Computed values

When P63/mmc Ti(10-11) on P4/nmm ThOS(001) is calculated with r²SCAN+rVV10 with HSE06 band edges (remark: this method failed a lab check: a barrier's change between two metals on one substrate), the electron injection barrier is -0.373 eV and the hole injection barrier is 2.22 eV.

When P4/nmm BiOCl(001) on R-3 SbI3(01-12) is calculated with r²SCAN+rVV10 with HSE06 band edges, the VBO (BiOCl relative to SbI<sub>3</sub>) is -2.09 eV and the CBO (BiOCl relative to SbI<sub>3</sub>) is -0.917 eV.